Simulation summary

When the (010) surface plane of orthorhombic CoNiGeSi (No. 31) (15.8 Å thick film) is calculated with GGA-PBEsol, the mean nearest-neighbour distance is 2.293 angstrom, the slab thickness between the outermost nuclei is 15.01 angstrom and the separation of the closest pair of atoms is 2.247 angstrom.

We ran GGA-PBEsol on the (001) surface plane of orthorhombic cobalt monoboride (CoB) (No. 62) (3.9 Å thick film) and found that its mean nearest-neighbour distance is 1.858 angstrom, its slab thickness between the outermost nuclei is 2.659 angstrom and its separation of the closest pair of atoms is 1.738 angstrom.

When the (101) surface plane of tetragonal Sm₂O₂Te (No. 139) (7.5 Å thick film) is calculated with GGA-PBEsol, the mean nearest-neighbour distance is 2.399 angstrom, the slab thickness between the outermost nuclei is 5.867 angstrom and the separation of the closest pair of atoms is 2.144 angstrom.

When the (100) surface plane of orthorhombic Zn₅S₃SeTe (No. 44) (7.9 Å thick film) is calculated with GGA-PBEsol, the mean nearest-neighbour distance is 2.333 angstrom, the slab thickness between the outermost nuclei is 6.814 angstrom and the separation of the closest pair of atoms is 2.268 angstrom.

When the (112̄0) surface plane of hexagonal zirconium tungsten carbide ZrWC₂ (No. 187) (9.1 Å thick film) is calculated with GGA-PBEsol, the mean nearest-neighbour distance is 2.125 angstrom, the slab thickness between the outermost nuclei is 7.915 angstrom and the separation of the closest pair of atoms is 1.983 angstrom.

When the (100) surface plane of tetragonal lanthanum palladium arsenide LaPd₂As₂ (No. 139) (8.7 Å thick film) is calculated with GGA-PBE, the mean nearest-neighbour distance is 2.640 angstrom, the slab thickness between the outermost nuclei is 7.000 angstrom and the separation of the closest pair of atoms is 2.500 angstrom.

We ran GGA-PBEsol on the (001) surface plane of tetragonal zinc diphosphide (ZnP₂) (No. 92) (9.2 Å thick film) and found that its mean nearest-neighbour distance is 2.220 angstrom, its slab thickness between the outermost nuclei is 7.387 angstrom and its separation of the closest pair of atoms is 2.171 angstrom.

When a 2D sheet of rhombohedral BiAsSe₂Te (No. 160) (3-layer) is calculated with PBE+D3(BJ), the mean nearest-neighbour distance is 2.805 angstrom, the thickness d from the bottommost to the topmost atom is 25.96 angstrom and the avg. interlayer spacing is 9.467 angstrom.